First-principles data

Crystal  Space group  Case  Functional  Remark  ²⁷Al isotropic hyperfine coupling constant [MHz]  ²⁷Al anisotropic hyperfine constant b (A∥ = a + 2b) [MHz]
α-Al2O3  R-3c  In on Al's site, charge +1, spin 1/2, about C1 symmetry, nucleus: Al with 6 O at 1.82 to 2.00 Å, 1.86 Å from the atom with the most spin  DFT-HSE06  the isotropic part lacks core polarization  -26.8  0.75
wurtzite AlN  -  Cl_N, charge +1, spin 1/2, about Cs symmetry, nucleus: Al with 4 N at 1.90 to 1.93 Å and 1 Al at 2.59 Å, 2.59 Å from the atom with the most spin, mean of 2 alike  DFT-HSE06  the isotropic part lacks core polarization  5.34  9.21